DFT results

Task: estimate the DFT-LDA result for the Mn-Fe-Pd-Ni compound MnFe2Pd4Ni5 (space group Pmm2).
Answer: net moment 1.2 μB/atom

Task: estimate the r2SCAN meta-GGA result for CsCl-type iron rhodium (-4.5% biaxial strain in the (001) plane).
Answer: net moment 2.2 μB/atom
Experiment gives unstrained FeRh (CsCl-type, Pm-3m) a saturation moment per atom of 1.85 μB (polycrystal, 52.0 at.% Rh; high-temperature ferromagnetic phase, extrapolated to 0 K, magnetization).